{"formula": "Sc2SbTe", "sg": "P4/mmm", "case": "Te-site S, substitution level 1/8", "xc": "DFT (LDA)", "remark": "doubtful: it includes the strain energy of another functional's geometry", "substitution energy E_sub [eV]": -1.59}
{"formula": "ZrGeO4", "sg": "C2/c", "case": "Ge-site Bi, substitution level 1/4", "xc": "DFT (LDA)", "remark": "doubtful: it includes the strain energy of another functional's geometry", "substitution energy E_sub [eV]": 3.79}
{"formula": "cubic Hf3N4", "sg": "I-43d", "case": "Te substituting for Hf, 1 in 24", "xc": "DFT-HSE06", "remark": "doubtful: it includes the strain energy of another functional's geometry", "substitution energy E_sub [eV]": 8.75}
{"formula": "wolframite-type MgWO4", "sg": "P2/c", "case": "Mg-site Rh, substitution level 1/4", "xc": "DFT-r2SCAN", "substitution energy E_sub [eV]": 6.04}
{"formula": "Ca5Cu2Cd", "sg": "Fmmm", "case": "Ca-site La (9-fold site), substitution level 1/20", "xc": "DFT-HSE06", "remark": "doubtful: it includes the strain energy of another functional's geometry", "substitution energy E_sub [eV]": 0.07}
{"formula": "WTiSi3C5", "sg": "P3m1", "case": "C-site N (next to 1 Si and 3 Ti), substitution level 1/20", "xc": "SevenNet-0 (machine-learned potential)", "remark": "doubtful: the cell's symmetry or starting geometry may have kept it from a lower structure", "substitution energy E_sub [eV]": -2.79}
{"formula": "quartz-type GeO2", "case": "Ge-site Na, substitution level 1/9", "xc": "DFT (LDA)", "remark": "doubtful: it includes the strain energy of another functional's geometry", "substitution energy E_sub [eV]": 4.88}
{"formula": "B2 NiAl", "sg": "Pm-3m", "case": "Ru substituting for Ni, 1 in 16", "xc": "DFT-PBEsol", "substitution energy E_sub [eV]": 0.02}
{"formula": "ordered ZnS0.75Se0.25", "sg": "Cm", "case": "S-site I (site 1 of 6), substitution level 1/12", "xc": "r2SCAN+D3(BJ)", "remark": "doubtful: it includes the strain energy of another functional's geometry", "substitution energy E_sub [eV]": 2.75}
{"formula": "ordered BiOCl0.5Br0.5", "sg": "P4mm", "case": "Bi-site Hf (site 2 of 2), substitution level 1/8", "xc": "r2SCAN+D3(BJ)", "remark": "doubtful", "substitution energy E_sub [eV]": -3.46}
{"formula": "Au6Zn8Sn", "sg": "R-3", "case": "Co substituting for Zn (6-fold site), 1 in 16", "xc": "BEEF-vdW", "remark": "doubtful: it includes the strain energy of another functional's geometry", "substitution energy E_sub [eV]": 1.52}
{"formula": "hexagonal Co3N", "case": "N-site F, substitution level 1/6", "xc": "WC", "remark": "doubtful: it includes the strain energy of another functional's geometry", "substitution energy E_sub [eV]": 1.64}
{"formula": "ZrCuSi2", "sg": "P4/nmm", "case": "Cu-site Li, substitution level 1/8", "xc": "optB88-vdW", "remark": "doubtful: it includes the strain energy of another functional's geometry", "substitution energy E_sub [eV]": -0.05}
{"formula": "Co2AuCu3Sn6", "sg": "P312", "case": "Co-site Fe (next to 2 Cu and 6 Sn), substitution level 1/6", "xc": "DFT-r2SCAN", "remark": "doubtful: it includes the strain energy of another functional's geometry", "substitution energy E_sub [eV]": 0.47}
{"formula": "Zr2Ta4C5Si", "sg": "Pm", "case": "Ta-site Mn (6-fold site), substitution level 1/8", "xc": "DFT-HSE06", "substitution energy E_sub [eV]": 2.91}
{"formula": "Cs2TlSb", "sg": "Imm2", "case": "Sb-site Te, substitution level 1/9", "xc": "DFT-r2SCAN", "substitution energy E_sub [eV]": -0.98}
{"formula": "Ta3RuSe8", "sg": "Cm", "case": "Se-site Sb (site 3 of 4), substitution level 1/16", "xc": "DFT (LDA)", "remark": "doubtful: it includes the strain energy of another functional's geometry", "substitution energy E_sub [eV]": 2.23}
{"formula": "TiAu4", "sg": "C2/m", "case": "Au-site Sb, substitution level 1/24", "xc": "DFT-HSE06", "substitution energy E_sub [eV]": 1.48}
{"formula": "CdHgSSe", "sg": "Pm", "case": "Sb substituting for Cd (site 1 of 2), 1 in 8", "xc": "r2SCAN+rVV10", "substitution energy E_sub [eV]": 2.58}
{"formula": "Ca2TiPd3Sb4", "sg": "C222", "case": "Sb-site Sn (site 1 of 3), substitution level 1/12", "xc": "MS-B86bl", "remark": "doubtful: it includes the strain energy of another functional's geometry", "substitution energy E_sub [eV]": -0.13}
{"formula": "KNaSr2Cl6", "sg": "R3", "case": "Rb substituting for K, 1 in 4", "xc": "PET-OMat-S (machine-learned potential)", "substitution energy E_sub [eV]": 0.05}
{"formula": "YB6", "sg": "Pm-3m", "case": "C substituting for B, 1 in 24", "xc": "r2SCAN+SOC", "remark": "doubtful: it includes the strain energy of another functional's geometry", "substitution energy E_sub [eV]": 1.46}
{"formula": "rock-salt InAs", "case": "In-site Mo, substitution level 1/16", "xc": "TM", "remark": "doubtful: it includes the strain energy of another functional's geometry", "substitution energy E_sub [eV]": 0.63}
{"formula": "PdGeS", "sg": "Pca21", "case": "Ge-site P, substitution level 1/8", "xc": "DFT-r2SCAN", "substitution energy E_sub [eV]": 0.26}
{"formula": "Mg5P8", "sg": "C2/m", "case": "Mg-site Ca (site 3 of 3), substitution level 1/10", "xc": "DFT-r2SCAN", "substitution energy E_sub [eV]": -1.23}
{"formula": "ordered GaP0.2As0.6Sb0.2", "sg": "Cm", "case": "Sb-site S, substitution level 1/5", "xc": "DFT-r2SCAN", "remark": "doubtful", "substitution energy E_sub [eV]": -0.31}
{"formula": "V3S4", "sg": "P63/m", "case": "S-site I (4-fold site), substitution level 1/16", "xc": "DFT-PBEsol", "substitution energy E_sub [eV]": 1.47}
{"formula": "ordered LiIn0.5Ga0.5Se2", "sg": "I-4", "case": "Ga-site Si, substitution level 1/5", "xc": "vdW-DF-cx", "remark": "doubtful: it includes the strain energy of another functional's geometry", "substitution energy E_sub [eV]": 1.88}
{"formula": "MgHgZn2Se4", "sg": "Cm", "case": "Ag substituting for Hg, 1 in 4", "xc": "DFT (LDA)", "remark": "doubtful: it includes the strain energy of another functional's geometry", "substitution energy E_sub [eV]": 0.84}
{"formula": "TiPd2", "sg": "I4/mmm", "case": "Pd-site Au, substitution level 1/18", "xc": "DFT-PBEsol", "substitution energy E_sub [eV]": -0.01}
{"formula": "Sn3Ge3Se4Te2", "sg": "Cm", "case": "Te-site As (next to 4 Ge and 2 Sn), substitution level 1/6", "xc": "PET-MAD-S 1.6 (machine-learned potential)", "substitution energy E_sub [eV]": 0.40}
{"formula": "MgAu5Ag2", "sg": "C2/m", "case": "Cd substituting for Mg, 1 in 4", "xc": "r2SCAN+SOC", "remark": "doubtful: it includes the strain energy of another functional's geometry", "substitution energy E_sub [eV]": 1.08}